At the harmonic transition-state theory on optB88-vdW//rev-vdW-DF2 level, the reaction Mo(C6H6)2* → Mo(cyclo[CCHCHCHCHCH])(C6H6)* + H* on Mo(110) precovered with 4.6 NH per nm² (1.75 nm² cell) (remark: the same calculation in rev-vdW-DF2 missed its lab check on clean surfaces' barriers; any barrier to entering the layer is left out; may be too fast, as any rise to the separated fragments isn't counted) shows a common logarithm of the reaction probability per surface collision from the gas phase at 300 °C, layer blocking not included of 0.0.
According to harmonic transition-state theory on optB88-vdW//rev-vdW-DF2, BH3* → BH2* + H* on acac-precovered Ru(0001) (2.5 acac/nm²) (1.59 nm² cell, acac: acetylacetonate) (remark: the same calculation in rev-vdW-DF2 missed its lab check on clean surfaces' barriers; any barrier to entering the layer is left out) has a common logarithm of the reaction probability per surface collision from the gas phase at 300 °C, layer blocking not included of 0.0.